* Ta3Ga (Pm-3n): MS2 (remark: doubtful: it includes the strain energy of another functional's geometry) E_form -0.11 eV atom⁻¹
* Sn4O (No. 221): PBEsol E_form -0.33 eV atom⁻¹
* Ru3AuAl4 (Pmmm): r2SCAN E_form -0.73 eV atom⁻¹
* BaLaTe2 (R-3m): SevenNet-0 (machine-learned potential) E_form -1.76 eV atom⁻¹